DFT results

breithauptite (NiSb) was studied in DFT-r2SCAN, where its crystallographic density D_x equals 8.74 g/cm^3, its decomposition energy (negative if stable) equals -75 meV/atom, its energy of cohesion equals 3.83 eV/atom and its total DOS at the Fermi energy equals 0.43 per eV per atom. In experiments on it, the density is 8.639 g/cm³ (breithauptite, niccolite type, 298 K, X-ray diffraction).

hexagonal GeNNa (P6_3mc) was studied in DFT-r2SCAN, where its crystallographic density D_x equals 4.31 g/cm^3, its decomposition energy (negative if stable) equals 53 meV/atom and its energy of cohesion equals 3.48 eV/atom.

Within DFT-r2SCAN, orthorhombic strontium copper germanide Sr2Cu3Ge5 (Ibam) is found to have a crystallographic density D_x of 6.37 g/cm^3, a decomposition energy (negative if stable) of 35 meV/atom, an energy of cohesion of 3.82 eV/atom and a total DOS at the Fermi energy of 0.27 per eV per atom.

orthorhombic intermetallic Y2Cu2Sn (Cmmm) was studied in DFT-r2SCAN, where its crystallographic density D_x equals 6.63 g/cm^3, its decomposition energy (negative if stable) equals 42 meV/atom, its energy of cohesion equals 4.36 eV/atom and its total DOS at the Fermi energy equals 0.71 per eV per atom.

V2SiO4 (Pnma) was studied in DFT-r2SCAN, where its crystallographic density D_x equals 4.22 g/cm^3, its decomposition energy (negative if stable) equals 52 meV/atom and its energy of cohesion equals 6.19 eV/atom.

ScTeBr (Pmmn) was studied in rev-vdW-DF2, where its crystallographic density D_x equals 4.64 g/cm^3 and its decomposition energy (negative if stable) equals 23 meV/atom.

trigonal nickel telluride Ni2Te (P-3m1) was studied in r²SCAN+rVV10, where its crystallographic density D_x equals 7.98 g/cm^3, its decomposition energy (negative if stable) equals 18 meV/atom, its energy of cohesion equals 4.20 eV/atom and its total DOS at the Fermi energy equals 0.61 per eV per atom.

monoclinic BGe4N7Ti16 (Pm) (spin-paired calculation) was studied in DFT-r2SCAN, where its crystallographic density D_x equals 5.53 g/cm^3, its energy of cohesion equals 5.96 eV/atom and its total DOS at the Fermi energy equals 0.438 per eV per atom.